Computed values

Calculations on Th5CdGe4 (R3m, no. 160) with r²SCAN+rVV10 (remark: the magnetic order is undecided) yield a magnetic moment of 0.05 μB per atom.
With r²SCAN+rVV10, we obtain for NaPtIn2 (Fm-3m, no. 225) a magnetic moment of 0.00 μB per atom.
Calculations on MnAlSi2 (Pnma, no. 62) with r2SCAN yield a magnetic moment of 0.00 μB per atom.
Calculations on Ga3VO6 (Pna21) with r²SCAN+U yield a magnetic moment of 0.00 μB per atom.
Calculations on CoPd5Bi4Se4 (C2, no. 5) with r2SCAN (remark: the magnetic order is undecided) yield a magnetic moment of 0.00 μB per atom.
With r²SCANh, we obtain for BaCrRuH6 (Cc, no. 9) a magnetic moment of 0.00 μB per atom.
Calculations on Ho2CrO2S4 (P21/m) with r²SCAN+rVV10 (remark: 4f moments left out; the magnetic order is undecided) yield a magnetic moment of 0.33 μB per atom.
Calculations on HfMo2Mn (P4mm, no. 99) with r2SCAN yield a magnetic moment of 0.00 μB per atom.